* ScTi3Sb2P2 (P3m1): DFT (PBEsol) density of electronic states g(E) within roughly 0.2 eV on either side of the Fermi level 0.633 states/eV per atom, Voigt–Reuss–Hill shear modulus 62.51 GPa, Young's modulus (Voigt–Reuss–Hill average) 158.5 GPa, single-crystal elastic constant C11 163.2 GPa, single-crystal elastic constant C12 77.23 GPa, single-crystal elastic constant C13 90.75 GPa
* Ca₂FeCo₃Si₂P₂ (C2), +2.4% biaxial strain in the (001) plane, other dimensions held: hybrid DFT (HSE06) density of electronic states g(E) within roughly 0.2 eV on either side of the Fermi level 0.216 states/eV per atom, elastic strain energy 14.24 meV per atom, average in-plane stress (tensile positive) 6.328 GPa
* YNi₂Zn₃ (P6/mmm): SOGGA density of electronic states g(E) within roughly 0.2 eV on either side of the Fermi level 0.636 states/eV per atom
* Mo (Fddd): rev-vdW-DF2 density of electronic states g(E) within roughly 0.2 eV on either side of the Fermi level 0.753 states/eV per atom, Fermi velocity averaged over the Fermi surface 5.073 10⁵ m/s
* Zr2TiRh (P4/mmm): WC+SOC density of electronic states g(E) within roughly 0.2 eV on either side of the Fermi level 1.341 states/eV per atom, Fermi velocity averaged over the Fermi surface 2.512 10⁵ m/s
* WTaPd4 (P4/mmm): DFT (r2SCAN) density of electronic states g(E) within roughly 0.2 eV on either side of the Fermi level 0.700 states/eV per atom, direction-averaged Drude plasma frequency 6.090 eV, Drude plasma frequency for light polarized in the basal plane 6.695 eV, Drude plasma frequency for light polarized along c 4.649 eV, directionally averaged resistivity–mean free path product 7.999 10⁻¹⁶ Ω m², ρ_0λ within the basal plane 6.763 10⁻¹⁶ Ω m²
* rock-salt TaC (Fm-3m), +1.6% biaxial strain in the (110) plane: rev-vdW-DF2 density of electronic states g(E) within roughly 0.2 eV on either side of the Fermi level 0.319 states/eV per atom, Fermi velocity averaged over the Fermi surface 9.368 10⁵ m/s, average in-plane stress (tensile positive) 10.08 GPa
* K₂AgAuTe₂ (P6̄m2): DFT (r2SCAN) density of electronic states g(E) within roughly 0.2 eV on either side of the Fermi level 0.028 states/eV per atom
* Pb₂GeSi (P3m1): r2SCAN+rVV10 density of electronic states g(E) within roughly 0.2 eV on either side of the Fermi level 0.377 states/eV per atom
* BaSrPdZn (R3m), on the lattice of BaSrPdAl: DFT (r2SCAN) density of electronic states g(E) within roughly 0.2 eV on either side of the Fermi level 0.663 states/eV per atom, direction-averaged Drude plasma frequency 2.727 eV, Drude plasma frequency for light polarized in the basal plane 2.743 eV, Drude plasma frequency for light polarized along c 2.694 eV, directionally averaged resistivity–mean free path product 31.33 10⁻¹⁶ Ω m², ρ_0λ within the basal plane 31.39 10⁻¹⁶ Ω m²
* Sc₂TiN₃ (P3̄m1), on the lattice of Sc2HfN3: hybrid DFT (HSE06) density of electronic states g(E) within roughly 0.2 eV on either side of the Fermi level 0.193 states/eV per atom
* GaAl5 (P-6m2): HSE12s density of electronic states g(E) within roughly 0.2 eV on either side of the Fermi level 0.363 states/eV per atom